First-principles data

r2SCAN on r2SCAN+rVV10 geometries gives intact adsorbed TiCl4 on pristine (010) facet of Pnma NiSi (smallest lattice constant b) (adsorbed at a surface density of 0.89 × 10¹⁴ per cm²) (remark: the thin slab distorts; the surface is metastable, as it has a lower form; may be in another magnetic state; at best metastable, as a reacted form is lower) a post-adsorption work function φ of 4.94 eV.
r2SCAN on r2SCAN+rVV10 geometries gives reacted SiCl4 (split into Cl3Si (on Ir and O) and Cl (on Ir)) on Ir(111) surface with a 1/4 ML (2×2) oxygen overlayer in fcc hollow sites (adsorbed at a surface density of 0.98 × 10¹⁴ per cm²) (remark: other products may be lower) a post-adsorption work function φ of 5.61 eV.
r2SCAN on r2SCAN+rVV10 geometries gives reacted NF3 (split into N (on Ru) and 3 × F (on Ru)) on bare Ru(0001) (coverage 0.99 per nm²) (remark: other products may be lower) a post-adsorption work function φ of 5.71 eV.
r2SCAN on r2SCAN+rVV10 geometries gives intact adsorbed SiCl2 on bare (111)-oriented copper surface (adsorbed at a surface density of 1.14 × 10¹⁴ per cm²) (remark: at best metastable, as a reacted form is lower) a post-adsorption work function φ of 5.07 eV.
r2SCAN on r2SCAN+rVV10 geometries predicts that reacted SOCl2 (split into OS (on Al and Ni) and 2 × Cl (on Al and Ni)) on bare (110) face of NiAl (adsorbed at a surface density of 1.08 × 10¹⁴ per cm²) (remark: other products may be lower) has a post-adsorption work function φ of 5.08 eV.
r2SCAN on r2SCAN+rVV10 geometries gives intact adsorbed thiophene on clean Si-Co-Si trilayer-terminated CoSi2(111) (adsorbed at a surface density of 0.91 × 10¹⁴ per cm²) a post-adsorption work function φ of 4.34 eV.
r2SCAN on r2SCAN+rVV10 geometries gives reacted SF6 (split into FS (on W) and 5 × F (on W)) on bare (110)-oriented tungsten surface (adsorbed at a surface density of 0.88 × 10¹⁴ per cm²) (remark: other products may be lower) a post-adsorption work function φ of 5.67 eV.
r2SCAN on r2SCAN+rVV10 geometries gives the adsorbed product of the step MoO2Cl2 → MoO2Cl* + Cl* on bare TiN(100) (coverage 0.86 per nm²) (remark: the product may have lower forms) a post-adsorption work function φ of 4.28 eV.
r2SCAN on r2SCAN+rVV10 geometries predicts that reacted TaCl5 (split into Cl4Ta (on Al and Ru) and Cl (on Al and Ru)) on bare RuAl(110) (coverage 1.00 per nm²) (remark: other products may be lower) has a post-adsorption work function φ of 5.09 eV.
r2SCAN on r2SCAN+rVV10 geometries predicts that reacted MoF6 (split into F5Mo (on N and Ta) and F (on Ta)) on bare cubic TaN(100), distorted (coverage 0.65 per nm²) (remark: the thin slab distorts; the surface is metastable, as it has a lower form; other products may be lower) has a post-adsorption work function φ of 4.72 eV.
r2SCAN on r2SCAN+rVV10 geometries gives intact adsorbed benzotriazole on bare, unpassivated (001) surface of the C54 polymorph of TiSi2 (adsorbed at a surface density of 0.64 × 10¹⁴ per cm²) (remark: the thin slab distorts; the surface is metastable, as it has a lower form) a post-adsorption work function φ of 3.51 eV.
r2SCAN on r2SCAN+rVV10 geometries predicts that the adsorbed product of the step CoCp(CO)2 → Co(C5H5)(CO)* + CO* on bare Rh(111) (coverage 1.01 per nm²) (remark: the product may have lower forms) has a post-adsorption work function φ of 4.66 eV.
r2SCAN on r2SCAN+rVV10 geometries gives reacted N2O (split into N2 (on Mo) and O (on Mo)) on Mo(110), with half a layer of O in threefold hollows (2×1) (coverage 0.89 per nm²) (remark: other products may be lower) a post-adsorption work function φ of 5.26 eV.